DFT results

crystal, space group, case, theory, remark, result, measured
hexagonal BMg3N3, #194, "Cr at the Mg position (CrMg) (4-fold site), on 1 of 18 sublattice sites", PBEsol, -, net magnetic moment of the simulation cell (spin only) 3.973 Bohr magnetons; maximum spin magnetic moment on a single atom 2.790 Bohr magnetons, -
BaAgSi, P63/mmc, "(11-20) surface, 6.6 Å film", LDA, doubtful: it includes the strain energy of another functional's geometry, γ_surf 0.95 J/m², -
trigonal MoSSe2TeW, #156, "neutral S-on-W antisite (SW) (next to 6 Se), vs. pure elements, 48 atoms/cell", LDA, doubtful: it includes the strain energy of another functional's geometry, formation energy 4.67 eV, -
rhombohedral LaO6Y3, #148, -, PBEsol, -, effective mass of electrons 0.47 m_e, -
orthorhombic AlGaLaZn2 (010) surface, #44, d_slab = 10.5 Å, HSE06, -, computed energy gap 0.00 eV, -
monoclinic Cl2O5Sb4, #14, "S at the Cl position (SCl), on 1 of 8 sublattice sites", r2SCAN, -, ΔE_sub 2.48 eV, -
orthorhombic BiNO4, #39, "two-dimensional crystal, layer count 1", r²SCAN+D3(BJ), -, cleavage energy 0.26 J/m², -
monoclinic Hf3PTe3, #11, -, PBEsol, without LO-TO splitting, highest phonon wavenumber at q = 0 (without LO–TO splitting) 407 cm^-1, -
monoclinic Bi2Se3, #11, "neutral Se-on-Bi antisite (SeBi) (site 2 of 2), 40-atom supercell", HSE06, "doubtful: a missing or small moment may come from starting with too little spin, or none", computed widest band gap in the vicinity of the Fermi level 0.869 eV; computed occupied-unoccupied gap 0.000 eV, "undoped Bi2Se3 (tetradymite, R-3m): band gap 0.27 eV (298 K)"
trigonal Se3TaTeW, #156, "neutral Te-on-W antisite (TeW) (next to 6 Se), vs. pure elements, 36 atoms/cell", MACE-MPA-0 (machine-learned potential), doubtful: it includes the strain energy of another functional's geometry, formation energy 3.80 eV, -
hexagonal AlPdTi (10-10) surface, #194, d_slab = 3.8 Å, HSE06, -, average DOS within approximately ±0.2 eV of the Fermi level 0.880 states/eV per atom, -
monoclinic BiKSSe, #8, -, TM, doubtful: it includes the strain energy of another functional's geometry, formation energy from the elements -0.87 eV atom⁻¹, -
SnPtGe, F-43m, "(110) surface, 11.0 Å film", r2SCAN, -, γ_surf 0.69 J/m², -
orthorhombic Ir2LaSi2, #69, -, r2SCAN, -, average DOS within approximately ±0.4 eV of the Fermi level 0.340 states/eV per atom, -
monoclinic AuK2Na3O4, #12, "Ca at the K position (CaK), on 1 of 6 sublattice sites", r²SCAN0, -, computed widest band gap in the vicinity of the Fermi level 2.679 eV; net magnetic moment of the simulation cell (spin only) 1 Bohr magnetons; maximum spin magnetic moment on a single atom 0.242 Bohr magnetons, -
tetragonal GaRhSr (101) surface, #129, d_slab = 11.2 Å, LDA, doubtful: it includes the strain energy of another functional's geometry, γ_surf 1.22 J/m², -